Calculated properties

Formula & Symmetry & Theory & Remark & Mean Fermi velocity [10⁵ m/s] \\
\hline
V2WRh & P4/mmm & r2SCAN+SOC & doubtful & 2.415 \\
Ca2AuGa & P4/mmm & mBEEF & doubtful & 5.947 \\
TiMoAl2 & Imm2 & DFT-HSE06 & - & 3.694 \\
BaPt3 & R-3m & HSE12s & doubtful & 7.103 \\
IrRh & Pmmn & LDA (VWN) & doubtful & 4.562 \\
Hf2FeIn & P4/mmm & WC & doubtful & 2.242 \\
CdSb$_{2}$ & P$\bar{3}$m1 & DFT (LDA) & doubtful & 7.867 \\
GaMg$_{3}$ & P$\bar{6}$m2 & DFT-PBEsol & doubtful & 9.802 \\